Computed values

DFT (PBEsol) gives KLaSn2O6 (P4/mmm) (-2% uniaxial strain along [001]) an effective mass of electrons of 0.21 m0.

DFT (PBEsol) gives InGaAlP3 (P3m1) (-1% biaxial strain in the (0001) plane) (remark: doubtful) an effective mass of electrons of 0.13 m0.

DFT (PBEsol) gives orthorhombic CsAgO (No. 63) (remark: doubtful) an effective mass of electrons of 1.05 m0.

DFT (PBE) predicts that orthorhombic CuGaPCl (No. 24) (biaxial ε∥ = -0.5%, (001) plane) has an effective mass of electrons of 0.18 m0.

LDA+SOC gives a sheet of ordered ZrS1.5Se0.5 (remark: doubtful) an effective mass of electrons of 3.72 m0.

DFT (PBE) gives hexagonal CsInO2 (No. 194) (at 16 gigapascals) an effective mass of electrons of 0.32 m0.

r2SCAN meta-GGA predicts that brownmillerite-type Sr2In2O5 has an effective mass of electrons of 0.32 m0.

MS2 predicts that tetragonal ordered HfGe0.5Si0.5O4 (No. 82) has an effective mass of electrons of 1.30 m0.